First-principles data

amorphous ternary oxide containing indium and gallium in a mole ratio of 2 to 1, O atom (bonded to 2 In and 1 Ga; 2.53 Å from the defect) at an O vacancy holding one H (charge -1; as H on metal; the missing O was bonded to 3 In and 1 Ga; nearest metals In at 1.7 Å, Ga at 2.2 Å, In at 2.2 Å, Ga at 2.5 Å and Ga at 3.5 Å) by LAK on r2SCAN geometries (remark: such values missed their lab check; a learned potential made the glass; metals trap two of the electrons, and in HSE06 such forms are almost never as stable as charge +1) -> ¹⁷O NMR quadrupolar coupling parameter C_Q 5.22 MHz
beta-Ga2O3 (C2/m), interstitial Li, with the pure elements as reservoirs by rev-vdW-DF2 with HSE06 band edges (remark: a lower state may be missing; not checked against measurements) -> formation energy with the Fermi level at midgap -1.72 eV, most stable charge state with the Fermi level at midgap 1 e